bare Cu(111) substrate, ordered monolayer of the carboxylic acid C3H6O2 (R-COOH → RCOO* + ½ H2, R = ethyl), surface density 4.55 molecules per nm², 1 in each cell
functional: rev-vdW-DF2
remark: this kind of calculation missed its lab check
monolayer thickness (from the uncoated surface's top atom to the molecules', not counting H): 4.5 Å